DFT results

Calculations on the (001) surface of Ag2In2Te3S (C2) (ending in Te over In, from the bulk band edges) with HSE yield a conduction band minimum below the vacuum level of 4.6 eV.
With r²SCAN+rVV10, we obtain for luzonite-type In3GaAs4 (210) (P-43m, #215) (outermost layer As, subsurface InGa, from the bulk band edges) a conduction band minimum below the vacuum level of 4.6 eV.
Calculations on the (10-10) surface of RbNiBr3 (P63/mmc) (ending in RbBr over 2 Br, from the bulk band edges) with r²SCAN+U+rVV10 yield a conduction band minimum below the vacuum level of 3.2 eV.
Calculations on the (110) facet of ZnV2O6 (zinc metavanadate) (Pbcn, #60) (outermost layer O, subsurface O and V, from the bulk band edges) with r²SCAN yield a conduction band minimum below the vacuum level of 6.3 eV.
With HSE, we obtain for the (301) facet of CaC2O4 (calcium oxalate) (Pmna, #53) (outermost layer CaCO2, subsurface CO2, from the bulk band edges) a conduction band minimum below the vacuum level of 2.8 eV.
Calculations on SnSb2Te4 (10-14) (R-3m, #166) (outermost layer a half layer of Sn, subsurface Te, from the bulk band edges) with r²SCAN+rVV10 yield a conduction band minimum below the vacuum level of 4.1 eV.
With r²SCAN, we obtain for the (110) surface of PdSi3P4 (I-42m) (ending in Si2P2 over PdSiP2, from the bulk band edges) a conduction band minimum below the vacuum level of 4.6 eV.
Calculations on the (10-12) surface of CaMg2N2 (P-3m1) (ending in half a plane of Ca over Mg, from the bulk band edges) with r²SCAN yield a conduction band minimum below the vacuum level of -0.1 eV.
With HSE, we obtain for Gd3Y13O24 (001) (C2, #5) (outermost layer YO3, subsurface 2 Y, from the bulk band edges) a conduction band minimum below the vacuum level of 0.2 eV.
Calculations on KTb2CuS4 (001) (Cmcm, #63) (outermost layer a half layer of KCuS, subsurface S, from the bulk band edges) with r²SCAN (remark: 4f levels left out) yield a conduction band minimum below the vacuum level of 3.5 eV.
Calculations on the (010) facet of La2Si2O7 (lanthanum disilicate) (C2/m, #12) (outermost layer La, subsurface 2 O, from the bulk band edges) with r²SCAN yield a conduction band minimum below the vacuum level of -0.1 eV.
With HSE, we obtain for the (101) surface of AgGaTeSe (I212121) (ending in Te over Ga, from the bulk band edges) a conduction band minimum below the vacuum level of 4.4 eV.
With r²SCAN, we obtain for the (110) facet of topaz (Al2SiO4F2) (outermost layer a half layer of O, subsurface Al, O, O, SiF2, AlO, AlO, SiF2, O, O, Al, 2 O and Al, from the bulk band edges) a conduction band minimum below the vacuum level of 1.2 eV.
With r²SCAN, we obtain for the (100) surface of KBrO4 (Pnma) (ending in O over K, from the bulk band edges) a conduction band minimum below the vacuum level of 3.3 eV.
With r²SCAN+rVV10, we obtain for layered monoclinic germanium disulfide (001) (outermost layer 3 S, subsurface 2 S, from the bulk band edges) a conduction band minimum below the vacuum level of 4.0 eV.
With r²SCAN+rVV10, we obtain for the (110) facet of Ga2Te5 (digallium pentatelluride) (I4/m, #87) (outermost layer a half layer of Te, subsurface Te and Te, from the bulk band edges) a conduction band minimum below the vacuum level of 4.1 eV.
With HSE, we obtain for wurtz-kesterite Ag2CdSnS4 (010) (outermost layer AgCdS2, subsurface SnS, from the bulk band edges) a conduction band minimum below the vacuum level of 4.9 eV.
Calculations on the (111) surface of FeAl3 (P42/mnm) (ending in 2 Al over Fe, from the bulk band edges) with r²SCAN yield a conduction band minimum below the vacuum level of 4.2 eV.
With HSE, we obtain for Sr2VO(PO4)2 (010) (Cc, #9) (outermost layer 2 O, subsurface Sr and P, from the bulk band edges) a conduction band minimum below the vacuum level of 3.8 eV.
With HSE, we obtain for the (101) facet of HoPO4 (holmium phosphate) (I4_1/amd, #141) (outermost layer Ho, subsurface 2 O, from the bulk band edges) (remark: 4f levels left out) a conduction band minimum below the vacuum level of -1.7 eV.
With r²SCAN, we obtain for Rb2Ag(SCN)3 (001) (P2_1/c, #14) (outermost layer S, subsurface Ag, from the bulk band edges) a conduction band minimum below the vacuum level of 2.0 eV.
With r²SCAN, we obtain for SrSiTeO6 (0001) (P312, #149) (outermost layer a half layer of Sr, subsurface 3 O, from the bulk band edges) a conduction band minimum below the vacuum level of 0.1 eV.
Calculations on Ni2P2Se3S3 (112) (P1, #1) (outermost layer S (out of PS), subsurface Se, Ni, P (out of PS) and Se, from the bulk band edges) with r²SCAN+rVV10 yield a conduction band minimum below the vacuum level of 4.6 eV.
Calculations on Al2V4O9 (100) (C2/c, #15) (outermost layer Al2O3, subsurface O, from the bulk band edges) with r²SCAN+U yield a conduction band minimum below the vacuum level of 4.9 eV.